First-principles data

[r²SCAN] zinc manganese oxide (ZnMnO3) in No. 161: mass per unit volume = 5.93 g/cc, atomisation energy per atom = 4.46 eV atom⁻¹
[r²SCAN] RbKO2 in P-62m: mass per unit volume = 3.37 g/cc, energy relative to the most stable decomposition products = 19 meV atom⁻¹, atomisation energy per atom = 2.95 eV atom⁻¹
[r²SCAN] scandium nickel arsenide (ScNiAs) in No. 189: mass per unit volume = 6.51 g/cc, energy relative to the most stable decomposition products = 39 meV atom⁻¹, atomisation energy per atom = 4.90 eV atom⁻¹, density of states at the Fermi energy = 0.27 per eV per atom
[r²SCAN] Sr2CuO2F2 in No. 64: mass per unit volume = 5.17 g/cc, energy relative to the most stable decomposition products = 46 meV atom⁻¹, atomisation energy per atom = 5.01 eV atom⁻¹
[r²SCAN] K2GeH6 in No. 225: mass per unit volume = 2.15 g/cc, energy relative to the most stable decomposition products = 86 meV atom⁻¹, atomisation energy per atom = 2.26 eV atom⁻¹
[r²SCAN] sodium cadmium nickel oxide (Na3CdNi4O8) in No. 12: mass per unit volume = 5.61 g/cc, energy relative to the most stable decomposition products = 30 meV atom⁻¹, atomisation energy per atom = 4.18 eV atom⁻¹, density of states at the Fermi energy = 0.12 per eV per atom
[GGA-PBE] rubidium cobalt chromium oxide (Rb2CoCrO4) in No. 82: mass per unit volume = 4.32 g/cc, energy relative to the most stable decomposition products = 245 meV atom⁻¹, atomisation energy per atom = 4.44 eV atom⁻¹, density of states at the Fermi energy = 0.19 per eV per atom
[r²SCAN] MnPd2Zn in P4/mmm: mass per unit volume = 9.66 g/cc, energy relative to the most stable decomposition products = -3 meV atom⁻¹, atomisation energy per atom = 3.80 eV atom⁻¹, density of states at the Fermi energy = 0.16 per eV per atom
[r2SCAN+U] manganese vanadium oxide (MnVO4) in No. 14: mass per unit volume = 4.91 g/cc, energy relative to the most stable decomposition products = 36 meV atom⁻¹, density of states at the Fermi energy = 0.01 per eV per atom
[GGA-PBE] Ba2SeCl2 in No. 164: mass per unit volume = 4.05 g/cc, energy relative to the most stable decomposition products = 27 meV atom⁻¹, atomisation energy per atom = 4.24 eV atom⁻¹
[r2SCAN+U] Mn(AsF6)F2 in No. 12: mass per unit volume = 3.70 g/cc
[r²SCAN] lutetium manganese telluride (LuMn2Te5) in No. 129: mass per unit volume = 6.16 g/cc, energy relative to the most stable decomposition products = 34 meV atom⁻¹, atomisation energy per atom = 3.52 eV atom⁻¹, density of states at the Fermi energy = 0.10 per eV per atom
[r2SCAN+U] Ca6Ti6GeF40 in P1: mass per unit volume = 2.63 g/cc, energy relative to the most stable decomposition products = 4 meV atom⁻¹
[GGA-PBE] 2H-SiC in P63mc: mass per unit volume = 3.17 g/cc, energy relative to the most stable decomposition products = 3 meV atom⁻¹, atomisation energy per atom = 6.41 eV atom⁻¹ [expt.: density 3.2 g/cm³ (2H wurtzite, single crystal, X-ray density, X-ray diffraction); SiC (zincblende, F-43m): cohesive energy 6.15 eV per atom]
[r²SCAN] sodium tungsten oxide (NaW2O6) in No. 115: mass per unit volume = 5.95 g/cc, energy relative to the most stable decomposition products = 153 meV atom⁻¹, atomisation energy per atom = 5.97 eV atom⁻¹, density of states at the Fermi energy = 0.13 per eV per atom
[r²SCAN] RbSnCl3 in R3m: mass per unit volume = 1.98 g/cc, energy relative to the most stable decomposition products = 67 meV atom⁻¹, atomisation energy per atom = 3.15 eV atom⁻¹